Within DFT (r2SCAN), AgZn4Ga (C2/c) is found to have a mean Bader charge (Ag) of -0.33 e, a mean Bader charge (Zn) of 0.09 e and a mean Bader charge (Ga) of -0.02 e.
AgMn2SnSe4 (I-42m) was studied in r2SCAN+rVV10, where its nearest neighbours (Mn–Se) equals 2.52 Å, its nearest neighbours (Ag–Se) equals 2.64 Å and its nearest neighbours (Sn–Se) equals 2.70 Å.
Y2CoNi3 (R-3m) was studied in DFT (r2SCAN), where its field gradient Vzz (Y) equals 1.24 ×10²¹ V/m², its field gradient's asymmetry (Y) equals 0.07, its field gradient Vzz (Ni) equals -3.16 ×10²¹ V/m², its field gradient's asymmetry (Ni) equals 0.16, its quadrupole coupling size (Ni) equals 12.4 MHz and its highest NQR line (Ni) equals 6.21 MHz.
HfOsGe (P-62m) was studied in DFT (r2SCAN), where its mean Bader basin volume (Hf) equals 13.0 Å³, its mean Bader basin volume (Os) equals 20.1 Å³ and its mean Bader basin volume (Ge) equals 15.7 Å³.
La2YAu3 (Cmmm) was studied in DFT (r2SCAN), where its interband ε2 (3 eV) equals 4.6 and its interband ε2 (5 eV) equals 8.8.
Within DFT (r2SCAN), Mg3Au2Zn4 (C2/m) is found to have a mean Bader basin volume (Mg) of 6.8 Å³, a mean Bader basin volume (Au) of 30.2 Å³ and a mean Bader basin volume (Zn) of 19.5 Å³.
Within DFT (r2SCAN), Co2CuGe (I4/mmm) is found to have a Curie Weiss temperature of -325 K.
Within DFT (r2SCAN), Ba3In2Ga2Ge4 (P-3m1) is found to have an electrons per atom (filled shells, Ge 4p) of 3.3 and a band centre from the Fermi level (filled shells, Ge 4p) of -2.66 eV.
Within DFT (r2SCAN), Hg3Tl (Pm-3m) is found to have a states at the Fermi level of 0.29 per eV per atom.
Within DFT (r2SCAN), PdRhTe (P21/m) is found to have a reflectance (450 nm) of 51 %, a reflectance (550 nm) of 52 %, a reflectance (633 nm) of 54 % and a reflectance (650 nm) of 55 %.
Ba3CdTi2O8 (P-3m1) was studied in DFT (r2SCAN), where its electrons per atom (filled shells, O 2p) equals 5.1 and its band centre from the valence band top (filled shells, O 2p) equals -1.21 eV.
CsMn(HSO4)(SO4)·2H2O (P1) was studied in r2SCAN+U, where its hole mass (at 16° from a) equals 4.2 m_e and its hole mass (at 7° from [111]) equals 21 m_e.
Within DFT (r2SCAN), FePt2Cu (R-3m) is found to have a mean Bader basin volume (Fe) of 10.7 Å³, a mean Bader basin volume (Pt) of 16.7 Å³ and a mean Bader basin volume (Cu) of 11.2 Å³.
perovskite lutetium manganite was studied in r2SCAN+U, where its nearest neighbours (Mn–O) equals 1.91 Å and its nearest neighbours (Lu–O) equals 2.19 Å.
Pb2MgBr6 (C2/m) was studied in r2SCAN+rVV10, where its formation energy equals -1.2 eV per atom.
Sr2InRhO6 (P21/c) was studied in DFT (r2SCAN), where its shear modulus equals 63.5 GPa, its Young's modulus equals 167 GPa, its Poisson ratio equals 0.32, its density equals 6.23 g/cm³, its hydrostatic bulk modulus equals 152 GPa and its universal anisotropy index equals 0.13.